DFT results

vacuum-separated Hf0.5Zr0.5O2 (011) slab containing 8 cation planes and constructed from the non-centrosymmetric orthorhombic structure (space group Pca2_1), polarized along c, alternating planes of hafnium and zirconium, 3 oxygen per 37 Å² of each face exchanged for 2 fluorine apiece
functional: r2SCAN+rVV10
remark: not checked against measurements
effective coordination number in cation layer 7, counted from the positively polarized surface: 6.9
effective coordination number in cation layer 8, counted from the positively polarized surface: 5.8

vacuum-separated HfO2 (011) slab containing 8 cation planes and constructed from the non-centrosymmetric orthorhombic structure (space group Pca2_1), P along c, 1 F⁻ added to the P+ surface and 1 H⁺ to the P− surface per 37 Å²
functional: r2SCAN+rVV10
remark: not checked against measurements
effective coordination number in cation layer 7, counted from the positively polarized surface: 6.9
effective coordination number in cation layer 8, counted from the positively polarized surface: 5.3